AlN2Y (#33), (010) surface, 10.5 Å film by optB88-vdW -> ionization potential 4.16 eV